According to r²SCAN, C11b WSi₂ with C substituted on Si sites at the (112)[11̄0] symmetric tilt grain boundary (substituting for Si on the boundary plane, one solute atom per 0.82 nm²) (remark: not checked against measurements; the solute relaxes over 1 Å off that site) has a solute segregation energy, referenced to a substitutional site in bulk WSi₂ (negative values favour segregation) of -3.07 eV.